First-principles data

In the lab, SiC (4H, P63mc) shows a defect level above the valence band of 191 meV, or 0.191 eV (for Al, acceptor, hexagonal site, photoluminescence) and a defect level above the valence band of 191 meV (for Al, acceptor, cubic site, photoluminescence). Calculations on the point defect Al_C in 4H-silicon carbide in No. 186 (C_h site, net magnetic moment 1 μB at q = 0 and 0 μB at q = -1, not the lowest-energy form but a metastable one at q = -1) with HISS (remark: the same atoms are lower as another defect; this method missed its lab check) yield a (0/-) acceptor level above the valence band of 2.13 eV and a (0/-) acceptor level below the conduction band of 1.55 eV.
With DFT-HSE06, we obtain for the Al_Hf-Ta_Hf complex in HfZrO4 (HZO) in No. 7 (alloy with ordered site occupancies, energetically preferred defect structure taken separately for each charge) (remark: not checked against measurements) a (0/-) acceptor level above the valence band of 4.96 eV, a pressure coefficient of the (0/-1) transition level relative to the valence band maximum of 16 meV/GPa and a linear pressure coefficient of E_CBM − ε(0/-1) of -5 meV/GPa.
Calculations on the La_Hf-H_i complex in polar orthorhombic hafnium oxide in No. 29 (most stable configuration of each charge state) with DD-r2SCAN (remark: not checked against measurements) yield a (0/2-) transition level above the valence band of 4.32 eV, a pressure coefficient of the (0/-2) transition level relative to the valence band maximum of 5 meV/GPa and a linear pressure coefficient of E_CBM − ε(0/-2) of 6 meV/GPa.